DFT results

Within PET-MAD-S 1.6 (machine-learned potential), trigonal ordered CdS0.5Se0.5 (space group P3m1) is found to have a cell volume per atom of 27.0 Å³ per atom.
orthorhombic Pb3ZrTi2O9 (space group Pmm2) (-0.8% (001) biaxial strain) was studied in GGA-PBE, where its unit cell dimension a equals 3.915 angstrom, its unit cell dimension b equals 11.66 angstrom, its cell parameter along the c axis equals 4.763 angstrom, its ρ equals 7.275 g/cm3, its mean nearest-neighbour distance equals 2.018 angstrom and its minimum first-shell distance around O equals 1.742 angstrom.